According to DFT (LDA), Si$_{4}$H$_{8}$N$_{2}$S$_{2}$ [C2/c] (-3% (100) biaxial strain) has a direction-averaged hole mass m$_{h}$ (harmonic mean) of 3.888 m₀.
At the DFT-PBEsol level, ZrGeO$_{4}$ (zirconium orthogermanate) [P$\bar{4}$m2] (remark: doubtful) shows a direction-averaged hole mass m$_{h}$ (harmonic mean) of 1.530 m₀.
Experimentally, GaSe (phase not stated) has a hole mass of 0.5 m_e (density-of-states, approximate value, p-type, Hall constant). At the optB88-vdW level, γ-gallium(II) selenide [R3m] (+1.5% [11$\bar{2}$0] uniaxial strain, lateral dimensions fixed) shows a direction-averaged hole mass m$_{h}$ (harmonic mean) of 0.271 m₀.
At the DFT (LDA) level, Cu4CdHgCl8 [Amm2] (on the lattice of Cu4CdHgBr8) shows a direction-averaged hole mass m$_{h}$ (harmonic mean) of 1.024 m₀.
According to DFT (r2SCAN), In$_{2}$Zn$_{2}$N$_{2}$SO [Pm] has a direction-averaged hole mass m$_{h}$ (harmonic mean) of 0.225 m₀.
At the DFT-PBEsol level, CuKRb$_{2}$Cs$_{2}$Sb$_{2}$ [R$\bar{3}$m] (-1% (10$\bar{1}$0) biaxial strain) (remark: doubtful) shows a direction-averaged hole mass m$_{h}$ (harmonic mean) of 1.325 m₀.
At the DFT (LDA) level, WSSe [P$\bar{6}$m2] (+0.5% (0001) biaxial strain) shows a direction-averaged hole mass m$_{h}$ (harmonic mean) of 0.727 m₀.
According to DFT-PBEsol, CoZnRbH$_{6}$ [P312] has a direction-averaged hole mass m$_{h}$ (harmonic mean) of 2.409 m₀, a G$_{VRH}$ of 17.56 GPa, an E$_{VRH}$ of 46.01 GPa, an elastic stiffness constant C$_{11}$ of 89.49 GPa and an elastic stiffness constant C$_{12}$ of 36.31 GPa.
According to DFT-PBEsol, ZrAl$_{2}$BaO$_{6}$ [P4/mmm] has a direction-averaged hole mass m$_{h}$ (harmonic mean) of 1.871 m₀.
According to DFT (r2SCAN), post-perovskite MgGeO3 [Cmcm] (+0.5% biaxial strain in the (001) plane) has a direction-averaged hole mass m$_{h}$ (harmonic mean) of 1.662 m₀, a strain energy per atom of 0.482 meV atom⁻¹ and a mean in-plane normal stress in the tension-positive convention of 2.198 GPa.
At the rev-vdW-DF2 level, SnClI [Pnma] (remark: doubtful) shows a direction-averaged hole mass m$_{h}$ (harmonic mean) of 0.606 m₀.
According to vdW-DF-C09, cinnabar-type mercury oxide (+0.75% (10$\bar{1}$0) biaxial strain) (remark: doubtful) has a direction-averaged hole mass m$_{h}$ (harmonic mean) of 1.098 m₀.
According to DFT-PBEsol, Li2Lu2Pd2SnSi [R3m] (on the lattice of Li2Lu2Pd2SiGe) (remark: doubtful) has a direction-averaged hole mass m$_{h}$ (harmonic mean) of 0.260 m₀.
According to r²SCAN+rVV10, Ga$_{3}$ScC$_{3}$ [P6$_{3}$/mmc] has a direction-averaged hole mass m$_{h}$ (harmonic mean) of 0.365 m₀.
According to DFT (LDA), AgSbS$_{16}$F$_{6}$ [C2/c] (pressure: 1.5 GPa) has a direction-averaged hole mass m$_{h}$ (harmonic mean) of 2.179 m₀.
According to mBJ, In4SiO8 [C2/m] (at 4 GPa) (remark: doubtful) has a direction-averaged hole mass m$_{h}$ (harmonic mean) of 6.223 m₀.